Calculated properties

Crystal & Case & Method & Remark & Result \\
\hline
elementary step CH$_3$CH$_2$NHCH$_3$* + * → CH$_3$CHNHCH$_3$* + H* on Ru(0001) & - & harmonic transition-state theory on rev-vdW-DF2 & this method missed its lab check on barriers & log10 k$_{fwd}$ (s⁻¹) at 200 °C 8.3; log10 k$_{fwd}$ (s⁻¹) at 300 °C 9.1; log10 k$_{fwd}$ (s⁻¹) at 400 °C 9.7; log10 k$_b$ (s⁻¹ per site, unit coverages) at 300 °C 5.3; log10 of the reactive sticking coefficient at 300 °C 0.0 \\
reaction Ta((CH3)3CN)(N(CH3)2)3(NH)* + H* → Ta((CH3)3CN)(N(CH3)2)2(NH)* + HN(CH3)2* on N-terminated ε-TaN(10-11) & - & harmonic transition-state theory on optB88-vdW//rev-vdW-DF2 & the same calculation in rev-vdW-DF2 missed its lab check on barriers; a much lower path may exist & log10 k$_{fwd}$ (s⁻¹ per site, unit coverages) at 200 °C -14.2; log10 k$_{fwd}$ (s⁻¹ per site, unit coverages) at 300 °C -9.3; log10 k$_{fwd}$ (s⁻¹ per site, unit coverages) at 400 °C -5.9; log10 k$_b$ (s⁻¹ per site, unit coverages) at 300 °C -14.6 \\
Al(C$_2$H$_5$)F$_2$* dissociation to Al(C$_2$H$_5$)F* + F* on the (110) face of the γ phase of TiAl, Al-terminated & - & harmonic transition-state theory on rev-vdW-DF2 & this method missed its lab check on barriers & log10 k$_{fwd}$ (s⁻¹) at 200 °C 6.8; log10 k$_{fwd}$ (s⁻¹) at 300 °C 7.9; log10 k$_{fwd}$ (s⁻¹) at 400 °C 8.7; log10 k$_b$ (s⁻¹ per site, unit coverages) at 300 °C 11.2; log10 of the reactive sticking coefficient at 300 °C 0.0 \\
elementary step CF$_3$CO* + * → CF$_2$CO* + F* on Rh(211) & - & harmonic transition-state theory on RPBE//rev-vdW-DF2 & - & log10 k$_{fwd}$ (s⁻¹) at 200 °C -1.0; log10 k$_{fwd}$ (s⁻¹) at 300 °C 1.3; log10 k$_{fwd}$ (s⁻¹) at 400 °C 3.0; log10 k$_b$ (s⁻¹ per site, unit coverages) at 300 °C -1.4 \\
reaction Ir(cod)* + O* → Ir* + cyclo[CH(O)CH2CH2CHCHCH2CH2CH]* on Ir(211) & cod: 1,5-cyclooctadiene & harmonic transition-state theory on optB88-vdW//rev-vdW-DF2 & the same calculation in rev-vdW-DF2 missed its lab check on barriers; a much lower path may exist; only an estimate, as no saddle converged; further bonds break past the saddle & log10 k$_{fwd}$ (s⁻¹ per site, unit coverages) at 200 °C -23.3; log10 k$_{fwd}$ (s⁻¹ per site, unit coverages) at 300 °C -17.0; log10 k$_{fwd}$ (s⁻¹ per site, unit coverages) at 400 °C -12.5; log10 k$_b$ (s⁻¹ per site, unit coverages) at 300 °C -6.2 \\
the reaction SiH3F* → SiH2F* + H* on Si-terminated CoSi2(111) & - & harmonic transition-state theory on rev-vdW-DF2 & this method missed its lab check on barriers & log10 k$_{fwd}$ (s⁻¹) at 200 °C 7.2; log10 k$_{fwd}$ (s⁻¹) at 300 °C 8.0; log10 k$_{fwd}$ (s⁻¹) at 400 °C 8.5; log10 k$_b$ (s⁻¹ per site, unit coverages) at 300 °C 0.5; log10 of the reactive sticking coefficient at 300 °C -4.8 \\
the reaction SiCl2OH* → SiClOH* + Cl* on Mo/Si-terminated tetragonal MoSi2(110) & - & harmonic transition-state theory on optB88-vdW//rev-vdW-DF2 & the same calculation in rev-vdW-DF2 missed its lab check on barriers; the saddle is mainly another motion than the bond's breaking & log10 k$_{fwd}$ (s⁻¹) at 200 °C 11.9; log10 k$_{fwd}$ (s⁻¹) at 300 °C 12.0; log10 k$_{fwd}$ (s⁻¹) at 400 °C 12.1; log10 k$_b$ (s⁻¹ per site, unit coverages) at 300 °C 10.6 \\
fragmentation of surface-bound MoO(NH$_3$)(OH) into surface-bound MoO(NH$_3$) and OH on the (001) face of beta-Mo$_2$N terminated by molybdenum and nitrogen & - & harmonic transition-state theory on optB88-vdW//rev-vdW-DF2 & the same calculation in rev-vdW-DF2 missed its lab check on barriers & log10 k$_{fwd}$ (s⁻¹) at 200 °C 2.8; log10 k$_{fwd}$ (s⁻¹) at 300 °C 4.5; log10 k$_{fwd}$ (s⁻¹) at 400 °C 5.7; log10 k$_b$ (s⁻¹ per site, unit coverages) at 300 °C 12.5 \\
the reaction SiCl2* → SiCl* + Cl* on Si/Ti-terminated C54-TiSi2(131) (axes a < b < c) & - & harmonic transition-state theory on RPBE//rev-vdW-DF2 & - & log10 k$_{fwd}$ (s⁻¹) at 200 °C 12.3; log10 k$_{fwd}$ (s⁻¹) at 300 °C 12.3; log10 k$_{fwd}$ (s⁻¹) at 400 °C 12.3; log10 k$_b$ (s⁻¹ per site, unit coverages) at 300 °C 8.0; log10 of the reactive sticking coefficient at 300 °C 0.0 \\
surface reaction CCHCHCHC_ads → CHCHCHC_ads + C$_{ads}$ at the Si-terminated (110) surface of Mo$_3$Si & - & harmonic transition-state theory on RPBE//rev-vdW-DF2 & the barrier may be too low, as DFT didn't follow the whole path & log10 k$_{fwd}$ (s⁻¹) at 200 °C -2.2; log10 k$_{fwd}$ (s⁻¹) at 300 °C 0.5; log10 k$_{fwd}$ (s⁻¹) at 400 °C 2.4; log10 k$_b$ (s⁻¹ per site, unit coverages) at 300 °C 8.4 \\
formation of adsorbed 1,5-cyclooctadiene and O* from cyclo[CH(O)CH$_2$CH$_2$CHCHCH$_2$CH$_2$CH]* on Cu(111) & cod: 1,5-cyclooctadiene & harmonic transition-state theory on optB88-vdW//rev-vdW-DF2 & the same calculation in rev-vdW-DF2 missed its lab check on barriers & log10 k$_{fwd}$ (s⁻¹) at 200 °C 6.3; log10 k$_{fwd}$ (s⁻¹) at 300 °C 7.5; log10 k$_{fwd}$ (s⁻¹) at 400 °C 8.4; log10 k$_b$ (s⁻¹ per site, unit coverages) at 300 °C 4.9 \\
SiBr$_3$N(CH$_3$)$_2$* → N(CH$_3$)$_2$* + SiBr$_3$* on the Si-terminated TiSi(210) surface (b < c < a) & - & harmonic transition-state theory on r²SCAN+rVV10//rev-vdW-DF2 & the same calculation in rev-vdW-DF2 missed its lab check on barriers & log10 k$_{fwd}$ (s⁻¹) at 200 °C -2.3; log10 k$_{fwd}$ (s⁻¹) at 300 °C 0.2; log10 k$_{fwd}$ (s⁻¹) at 400 °C 2.0; log10 k$_b$ (s⁻¹ per site, unit coverages) at 300 °C -8.7; log10 of the reactive sticking coefficient at 300 °C -8.9 \\
reaction NH* → H* + N* on Al/Ni-terminated NiAl(110) precovered with 10.7 O per nm² & cell cross-section 0.94 nm^2 & harmonic transition-state theory on RPBE//rev-vdW-DF2 & the surface itself rearranges; the layer rearranges into a higher form than its reference, and a lower one may exist & log10 k$_{fwd}$ (s⁻¹) at 200 °C 1.1; log10 k$_{fwd}$ (s⁻¹) at 300 °C 3.3; log10 k$_{fwd}$ (s⁻¹) at 400 °C 4.8 \\
the reaction SiH3SiH2SiH2* → SiH2SiH2* + SiH3* on Si-terminated TaSi2(10-12) & - & harmonic transition-state theory on optB88-vdW//rev-vdW-DF2 & the same calculation in rev-vdW-DF2 missed its lab check on barriers & log10 k$_{fwd}$ (s⁻¹) at 200 °C 8.3; log10 k$_{fwd}$ (s⁻¹) at 300 °C 9.1; log10 k$_{fwd}$ (s⁻¹) at 400 °C 9.7 \\
the reaction SiH3CH2CHCH2* → SiH2CH2CHCH2* + H* on Si-terminated MnP-type RhSi(011) (axes b < a < c) & - & harmonic transition-state theory on optB88-vdW//rev-vdW-DF2 & the same calculation in rev-vdW-DF2 missed its lab check on barriers; it probably has a faster way to split; the saddle is mainly another motion than the bond's breaking & log10 k$_{fwd}$ (s⁻¹) at 200 °C 10.2; log10 k$_{fwd}$ (s⁻¹) at 300 °C 10.6; log10 k$_{fwd}$ (s⁻¹) at 400 °C 10.9; log10 k$_b$ (s⁻¹ per site, unit coverages) at 300 °C 3.3; log10 of the reactive sticking coefficient at 300 °C 0.0 \\
decomposition of adsorbed CHCC to adsorbed CH and adsorbed C2 on the Ni(111) surface & - & harmonic transition-state theory on rev-vdW-DF2 & this method missed its lab check on barriers & log10 k$_{fwd}$ (s⁻¹) at 200 °C 1.2; log10 k$_{fwd}$ (s⁻¹) at 300 °C 3.3; log10 k$_{fwd}$ (s⁻¹) at 400 °C 4.7; log10 k$_b$ (s⁻¹ per site, unit coverages) at 300 °C 5.0 \\